First-principles data

Q: What does r²SCAN+rVV10 give for H6HfNa2O6 in R-3?
A: The ratio of bulk to shear moduli (K/G) is 1.49, the longitudinal wave velocity is 4.30 km s⁻¹, the transverse elastic wave velocity v_t is 2.55 km s⁻¹, the average sound velocity is 2.83 km s⁻¹, the T_Debye is 399 K and the lower limit of lattice thermal conductivity is 1.2 W/m-K.